First-principles data

- amorphous oxide of Ga and Zn in the atomic ratio 2:1, Ga atom (bonded to 4 O at 1.80 to 1.89 Å) (the lower in coupling of 2 such), defect-free, quenched sample 3: r2SCAN meta-GGA (remark: such values missed their lab check; a learned potential made the glass) ⁷¹Ga NMR quadrupolar coupling parameter C_Q -16.2 MHz, electric field gradient asymmetry parameter 0.83
- glassy Ga$_2$O$_3$, Ga atom (bonded to 4 O; 3.74 Å from the defect) at interstitial H (charge -1; as H on metal; nearest metals Ga at 1.6 Å, Ga at 2.5 Å, Ga at 3.0 Å, Ga at 3.2 Å and Ga at 3.3 Å): r2SCAN meta-GGA (remark: such values missed their lab check; a learned potential made the glass; usually not the lowest form at this charge; includes a lasting rearrangement of the glass) ⁷¹Ga NMR quadrupolar coupling parameter C_Q -13.9 MHz, electric field gradient asymmetry parameter 0.68
- amorphous oxide of Ga and Zn in the atomic ratio 5:1, Ga atom (bonded to 5 O; 3.95 Å from the defect) at interstitial H (charge +1; as a hydroxyl; nearest metals Ga at 2.4 Å, Ga at 2.4 Å, Ga at 2.6 Å, Zn at 2.7 Å and Zn at 3.1 Å): r2SCAN meta-GGA (remark: such values missed their lab check; a learned potential made the glass) ⁷¹Ga NMR quadrupolar coupling parameter C_Q 17.3 MHz, electric field gradient asymmetry parameter 0.23
- amorphous oxide of In and Ga in the atomic ratio 1:5, Ga atom (bonded to 4 O at 1.84 to 1.89 Å) (the 3rd highest in coupling of 3 such), defect-free, quenched sample 3: r2SCAN meta-GGA (remark: such values missed their lab check; a learned potential made the glass; the sign means little, as η is near 1) ⁷¹Ga NMR quadrupolar coupling parameter C_Q -16.0 MHz, electric field gradient asymmetry parameter 0.94
- amorphous oxide of In and Ga in the atomic ratio 1:2, Ga atom (bonded to 5 O; 2.56 Å from the defect) at an O vacancy holding one H (charge -1; as H on metal; the missing O was bonded to 1 In and 2 Ga; nearest metals Ga at 1.5 Å, In at 1.6 Å, Ga at 2.3 Å, Ga at 3.3 Å and In at 3.4 Å): r2SCAN meta-GGA (remark: such values missed their lab check; a learned potential made the glass; metals trap two of the electrons, and in HSE06 such forms are almost never as stable as charge +1) ⁷¹Ga NMR quadrupolar coupling parameter C_Q -13.2 MHz, electric field gradient asymmetry parameter 0.51
- amorphous In-Ga-Zn oxide (In:Ga:Zn = 1:4:1), Ga atom (with a share of the trapped electrons; neighbours O at 1.91, 1.93 and 1.97 Å; nearest metal Zn at 2.56 Å; 3.16 Å from the defect) at interstitial H (charge -1; as a hydroxyl; nearest metals Ga at 2.4 Å, Ga at 2.6 Å, Zn at 2.7 Å, Ga at 2.8 Å and In at 3.0 Å): r2SCAN meta-GGA (remark: such values missed their lab check; a learned potential made the glass; it may ionize in a larger cell; metals trap two of the electrons, and in HSE06 such forms are almost never as stable as charge +1) ⁷¹Ga NMR quadrupolar coupling parameter C_Q -16.0 MHz, electric field gradient asymmetry parameter 0.37
- amorphous In-Ga-Zn oxide (In:Ga:Zn = 1:2:1), Ga atom (bonded to 5 O; 3.95 Å from the defect) at an O vacancy holding one H (charge +1; as H on metal; the missing O was bonded to 1 In and 2 Ga; nearest metals Ga at 1.8 Å, Ga at 2.2 Å, In at 3.3 Å, In at 3.4 Å and Ga at 3.5 Å): LAK on r²SCAN geometries (remark: such values missed their lab check; a learned potential made the glass) ⁷¹Ga NMR quadrupolar coupling parameter C_Q 17.6 MHz
- amorphous oxide of Ga and Zn in the atomic ratio 1:1, Ga atom (bonded to 5 O at 1.90 to 2.05 Å), defect-free, quenched sample 4: HSE06 on r²SCAN geometries (remark: such values missed their lab check; a learned potential made the glass) ⁷¹Ga NMR quadrupolar coupling parameter C_Q 10.1 MHz
- amorphous In-Ga-Zn-O (In:Ga:Zn = 3:2:1), Ga atom (bonded to 5 O at 1.88 to 1.99 Å), defect-free, quenched sample 4: r2SCAN meta-GGA (remark: such values missed their lab check; a learned potential made the glass) ⁷¹Ga NMR quadrupolar coupling parameter C_Q 24.6 MHz, electric field gradient asymmetry parameter 0.04
- amorphous In-Ga-Zn-O (In:Ga:Zn = 2:1:2), Ga atom (bonded to 5 O at 1.86 to 2.33 Å), defect-free, quenched sample 5: HSE06 on r²SCAN geometries (remark: such values missed their lab check; a learned potential made the glass; the sign means little, as η is near 1) ⁷¹Ga NMR quadrupolar coupling parameter C_Q 16.1 MHz